Formula	Symmetry	System	Theory	Result
calcium gallate	Pna2$_1$	-	r2SCAN meta-GGA	total magnetic moment per atom 0.00 μ_B/atom
AgCu3O2	I4132	temperature: 600, bands: hse06, carriers: electrons, doping: 19	AMSET without the carriers' screening of phonons (r²SCAN's bands fitted to HSE06's, with spin-orbit coupling)	AMSET-predicted Seebeck coefficient α at 600 K for 10¹⁹ cm⁻³ electron doping -359 μV K⁻¹; AMSET power factor at 600 K and optimal electron doping 7.7 μW/(cm K²); maximum n-type power factor along the best axis at 600 K (AMSET) 7.7 μW/(cm K²); AMSET peak σS² along the most favourable axis divided by σS² along the least favourable axis at equal n-type doping and 600 K 1.0; zT_max (n-type, 600 K, assumed κ$_{lat}$) 0.36
MnAg$_3$(116) surface	I4/mmm	-	r2SCAN meta-GGA	surface energy γ 1.13 J/m²
InTeI	P3m1	-	r²SCAN+rVV10	theoretical Kane energy E$_P$ of the lowest direct interband transition 2.51 eV
W$_3$N	R$\bar{3}$c	-	Meep, on r²SCAN	polarization extinction ratio (PER) of the wire grid at 365 nm 42.1 dB; transmission of the wire grid at 365 nm 62 %
NaMgBrCl2	Pnma	temperature: 300	Boltzmann equation in r²SCAN	avg. lattice thermal conductivity (LTC) at 300 K with the r2SCAN meta-GGA 1.3 W/mK; κ$_{lat}$ along the lowest-conductivity axis (T = 300 K, BTE, r²SCAN) 1.22 W/mK; ratio of maximum to minimum directional lattice thermal conductivity at 300 K from the Boltzmann transport equation with the r2SCAN functional 1.13; average frequency-normalised phonon linewidth at 300 K (Boltzmann transport, r2SCAN) 5.30 %; wave-like tunneling fraction of the lattice thermal conductivity at 300 K from the Boltzmann transport equation with r2SCAN 27.00 %
CsLa(SeO$_3$)I$_2$	P2$_1$/m	-	HSE06 hybrid DFT	theoretical band gap 4.95 eV
Cd2TeSe	I-42d	-	r²SCAN+rVV10	total magnetic moment per atom 0.00 μ_B/atom
Fe2CrTi2O8	Pc	-	r²SCAN+U	elastic shear modulus 85 GPa; Young's modulus E 222 GPa
Tl$_2$GeS$_4$	P$\bar{1}$	-	r²SCAN+rVV10	dn_avg/dP 85.68 10⁻³ per GPa; stress-optical constant C$_{max}$ 109.6 per TPa; highest AO figure of merit for longitudinal acoustic waves 446.68 10⁻¹⁵ s³/kg; maximum n⁷p²/(ρv) for Brillouin scattering 5200.7 10⁻⁹ m² s/kg
Sc$_3$SiTe$_2$	C2/m	-	r2SCAN meta-GGA	cell volume per atom 23.9 Å³/atom
Rh$_2$Te$_5$	P$\bar{1}$	-	r²SCAN+rVV10	bulk modulus B$_0$ 73 GPa
brannerite-type cadmium metavanadate	C2/m	gap: HSE06, wavelength: 193, period: 100, width: 30, height: 200	Meep, on r²SCAN+U with the gap of HSE06	polarization extinction ratio (PER) of the wire grid at 193 nm 53.2 dB; transmission of the wire grid at 193 nm 19 %
GaSe	Pnnm	-	r²SCAN with independent particles and HSE06's gap, at 589 nm	birefringence at 589 nm (if below the direct band gap) 0.914; real part of the refractive index at 589 nm (provided the direct gap exceeds the photon energy) 3.64
Be$_5$PtTe$_6$	P$\bar{4}$m2	temperature: 300	r2SCAN meta-GGA	largest eigenvalue of κ$_{lat}$ (r2SCAN, phonon BTE, T = 300 K) 31.54 W/mK; isotope-pure κ$_{ph}$ at T = 300 K, averaged over directions (BTE, r2SCAN) 31.54 W/mK; 4ph scattering rate Γ$_{4ph}$ normalised by the total rate for heat-carrying modes at 300 K (BTE with r2SCAN force constants) 8.6 %; phonon mean free path at 50% cumulative lattice thermal conductivity at 300 K (BTE, r2SCAN) 92.0 nm; lattice thermal conductivity κ$_a$ at 300 K from r2SCAN BTE calculations 31.54 W/mK; BTE-calculated b-direction phonon thermal conductivity κ$_{ph}$ at 300 K in r2SCAN 31.54 W/mK
Fe$_2$CoNi$_5$(001) surface	I4/mmm	-	r2SCAN meta-GGA	surface energy γ 2.66 J/m²
AgMg$_2$InTe$_4$	I$\bar{4}$2m	-	HSE06 with spin-orbit coupling where it matters, at 300 K	hole density-of-states effective mass (HSE06) 1.04 m_0; HSE06 electron DOS mass 0.16 m_0
Nb$_6$MoB$_8$C$_3$	P$\bar{3}$m1	-	r2SCAN meta-GGA	formation energy from the elements -0.63 eV atom⁻¹
SnGe$_2$Si$_3$	P$\bar{3}$m1	-	HSE06 hybrid DFT	theoretical band gap 0.25 eV
CdGaAsS	Pmn2$_1$	-	HSE06 hybrid DFT	theoretical band gap 1.49 eV
KMn$_2$As$_2$	I4/mmm	-	r2SCAN meta-GGA	ρ$_{calc}$ 4.38 g/cm3; decomposition energy (negative if stable) -27 meV/atom; cohesive energy 3.23 eV atom⁻¹; electronic density of states at the Fermi level N(E$_F$) 0.32 per eV per atom
ReNiB	Pnma	-	r2SCAN meta-GGA	cell volume per atom 9.9 Å³/atom
AlPTe4	P-42c	-	HSE06 hybrid DFT	theoretical lowest direct bandgap 1.03 eV
silver hexathiohypodiphosphate(010) surface	P2$_1$/c	-	r2SCAN meta-GGA	surface energy γ 0.20 J/m²
GeSiTe	Cmcm	-	r²SCAN+D4	elastic shear modulus 21 GPa; Young's modulus E 53 GPa
AuO	P42/mmc	-	r2SCAN meta-GGA	elastic shear modulus 11 GPa; Young's modulus E 31 GPa
NdCuO$_3$	R$\bar{3}$c	-	r²SCAN+U	bulk modulus B$_0$ 182 GPa
Ta$_2$Zn$_3$Al$_{14}$Ge	R$\bar{3}$m	-	r2SCAN meta-GGA	ρ$_{calc}$ 5.28 g/cm3; cohesive energy 3.74 eV atom⁻¹; electronic density of states at the Fermi level N(E$_F$) 0.397 per eV per atom
Li$_6$Zn$_5$Mo$_{11}$N$_{22}$	P3m1	-	r²SCAN+rVV10	ρ$_{calc}$ 6.62 g/cm3; decomposition energy (negative if stable) 73 meV/atom; cohesive energy 4.94 eV atom⁻¹; electronic density of states at the Fermi level N(E$_F$) 0.26 per eV per atom
Bi$_4$Sc$_2$In$_6$Ga$_4$O$_{21}$	Cm	-	r2SCAN meta-GGA	decomposition energy (negative if stable) 98 meV/atom; cohesive energy 4.69 eV atom⁻¹
Ca$_4$SbBr$_5$	I4$_1$/amd	-	r²SCAN+rVV10	total magnetic moment per atom 0.00 μ_B/atom
CdInSbTe	R3m	-	r2SCAN meta-GGA	formation energy from the elements -0.39 eV atom⁻¹